{"formula": "PtCu3Al", "sg": "R3m, rhombohedral", "case": "V(Cu)[0] (next to 3 Al and 9 Cu), 35-atom supercell, referenced to the pure elements", "xc": "WC", "remark": "doubtful: it includes the strain energy of another functional's geometry", "formation enthalpy [eV]": 1.45}
{"formula": "ZrO2", "sg": "Pnma, orthorhombic", "xc": "mBJ", "median of the optical transition energies [eV]": 9.305}
{"formula": "LaYO3", "sg": "P-6m2, hexagonal", "case": "V(La)[0], 30-atom supercell, referenced to the pure elements", "xc": "vdW-DF2", "remark": "doubtful: it includes the strain energy of another functional's geometry", "formation enthalpy [eV]": 9.32}
{"formula": "anti-K2NiF4-type K4OBr2", "xc": "DFT-PBEsol", "calculated band gap Eg [eV]": 0.99}
{"formula": "KRhSe2", "sg": "P-3m1, trigonal", "case": "(11-20) surface, 9.6 Å slab", "xc": "PET-MAD-S 1.6 (machine-learned potential)", "E_surf [J/m²]": 0.74}
{"formula": "CaLa2Ag6", "sg": "P6/mmm, hexagonal", "xc": "DFT-PBEsol", "atomic volume [A^3/atom]": 23.1}
{"formula": "VRu2Ga", "sg": "Fm-3m", "case": "(110) surface, 4.2 Å film", "xc": "optB88-vdW", "remark": "doubtful: it includes the strain energy of another functional's geometry", "E_surf [J/m²]": 2.30}
{"formula": "SrLaGaO4", "sg": "I4mm", "case": "(100) surface, 7.7 Å film", "xc": "DFT-HSE06", "E_surf [J/m²]": 1.05}
{"formula": "TiTa2NbC4", "sg": "P4mm, tetragonal", "case": "(110) surface, 4.4 Å slab", "xc": "DFT-PBEsol", "remark": "doubtful", "electron work function [eV]": 3.45}
{"formula": "TaW2S6", "sg": "Cm", "case": "sheet, 1 layer", "xc": "r2SCAN+D3(BJ)", "N(E) within ~0.2 eV of EF [states/eV per atom]": 0.285}
{"formula": "Mg3ZnIn4As4Se4", "sg": "R3m, rhombohedral", "xc": "SOGGA", "E_f [eV atom⁻¹]": -0.52}
{"formula": "InGa5Al2N8", "sg": "C222, orthorhombic", "case": "In(i)[0], 32-atom supercell, referenced to the pure elements", "xc": "DFT-HSE06", "remark": "doubtful: it includes the strain energy of another functional's geometry", "formation enthalpy [eV]": 10.13}
{"formula": "Y4ZnAl", "sg": "P4/mmm, tetragonal", "xc": "PET-OMat-S (machine-learned potential)", "remark": "without LO-TO splitting", "top zone-centre optical mode [1/cm]": 224}
{"formula": "Ba2AlTe4", "sg": "P21/m, monoclinic", "case": "Br(Te) (site 1 of 3), 1 in every 16 substituted", "xc": "DFT-PBEsol", "remark": "doubtful", "substitutional energy [eV]": -0.75}
{"formula": "cubic RbCdF3", "xc": "DFT-PBEsol", "lattice parameter a [Å]": 4.422, "density [g cm⁻³]": 4.895, "mean nearest-neighbour distance [Å]": 2.394, "average nearest-neighbor distance around Rb (CN = 12) [Å]": 3.127, "measured": "a = 4.399 Å (cubic perovskite), density 4.971 g/cm³ (perovskite (cubic), 298 K, X-ray)"}
{"formula": "Cr3Co", "case": "(001)-oriented slab, thickness ≈ 8 Å, indexed as {110} in the underlying cubic cell, Cu substituted for the outermost Co", "xc": "vdW-DF2", "remark": "doubtful", "electron work function [eV]": 5.08}
{"formula": "ScAg2InO4", "sg": "P-3m1, trigonal", "case": "(10-10) surface, 8.4 Å slab", "xc": "HSE12s", "calculated smallest valence-to-conduction band gap at the same k-point [eV]": 2.940}
{"formula": "TiSi5C6", "sg": "R3, rhombohedral", "case": "In(Ti), 1 in every 4 substituted", "xc": "TASK", "M_tot per cell [μ_B]": 1, "maximum spin magnetic moment on a single atom [μ_B]": 0.140}
{"formula": "BaSiN2", "sg": "I-42d", "xc": "DFT-r2SCAN", "median of the optical transition energies [eV]": 7.404}
{"formula": "211 MAX phase V2AlC", "case": "Ta(V), 1 in every 16 substituted", "xc": "DFT-PBEsol", "substitutional energy [eV]": 0.24}
{"formula": "Al2Se2Te", "sg": "I41md, tetragonal", "case": "I(Te), 1 in every 8 substituted", "xc": "DFT-HSE06", "calculated largest energy gap near the Fermi level [eV]": 1.984, "calculated HOMO-LUMO gap [eV]": 0.831, "M_tot per cell [μ_B]": 1, "maximum spin magnetic moment on a single atom [μ_B]": 0.144}
{"formula": "SrMgGe", "sg": "Pnma, orthorhombic", "case": "(100) surface, 11.6 Å slab", "xc": "DFT-PBEsol", "electron work function [eV]": 4.16}
{"formula": "Mn3Cu3Se8", "sg": "R-3m, rhombohedral", "xc": "DFT-HSE06", "maximum spin magnetic moment on a single atom [μ_B]": 3.969}
{"formula": "KBr3", "sg": "P-1, triclinic", "case": "(001) surface, 21.0 Å slab", "xc": "N12-SX", "calculated band gap Eg [eV]": 2.76}
{"formula": "SrMoNiP2", "sg": "I-4m2", "case": "neutral Ni interstitial, 25-atom cell", "xc": "DFT-r2SCAN", "maximum host-atom displacement Δr_max [Å]": 1.050}
{"formula": "AsP", "sg": "P21/m, monoclinic", "case": "two-dimensional structure, 1-layer slab", "xc": "HSE06+D3(BJ)", "remark": "doubtful: it includes the strain energy of another functional's geometry", "E_f [eV atom⁻¹]": 0.26}
{"formula": "Sr2RhCoSi2", "sg": "P-4m2, tetragonal", "case": "V(Sr)[0], supercell size: 24 atoms", "xc": "DFT-PBEsol", "N(E) within ~0.4 eV of EF [states/eV per atom]": 0.576}
{"formula": "W6Mo", "sg": "I4/mmm, tetragonal", "case": "(101) surface, 9.4 Å slab", "xc": "DFT-HSE06", "calculated band gap Eg [eV]": 0.00}
{"formula": "Ti4MoC5", "sg": "R-3m, rhombohedral", "xc": "DFT-r2SCAN", "N(E) within ~0.4 eV of EF [states/eV per atom]": 0.247}
{"formula": "In5As2Sb3", "sg": "R-3m, rhombohedral", "xc": "MACE-MPA-0 (machine-learned potential)", "elastic stiffness c44 [GPa]": 30.91, "Poisson's ratio (Voigt–Reuss–Hill average)": 0.332, "longitudinal acoustic velocity (polycrystalline average) [km s⁻¹]": 3.320, "polycrystalline shear wave velocity [km s⁻¹]": 1.667, "Debye characteristic temperature from elastic data [K]": 186.6}
{"formula": "MgZrZn2", "sg": "P4/mmm", "xc": "DFT (LDA)", "N(E) within ~0.2 eV of EF [states/eV per atom]": 0.529, "average Fermi velocity [10⁵ m/s]": 5.037}
{"formula": "Li4OsH6", "sg": "R-3c", "case": "neutral Os-on-Li antisite (6-fold site), 44-atom cell, from the pure elements", "xc": "DFT-r2SCAN", "formation enthalpy [eV]": 4.67}